{"compound": "low-density a-InGaZnO4 (ρ = 5.53 g/cm³)", "system": "Zn atom (bonded to 4 O; 4.00 Å from the defect) at an O vacancy (charge +2; the missing O was bonded to 2 In and 1 Zn; nearest metals In at 2.2 Å, In at 2.4 Å, Zn at 2.6 Å, Zn at 3.7 Å and Zn at 3.7 Å)", "method": "HSE06 on r²SCAN geometries", "remark": "such values missed their lab check; a learned potential made the glass", "quadrupole coupling C_Q of ⁶⁷Zn [MHz]": 28.3}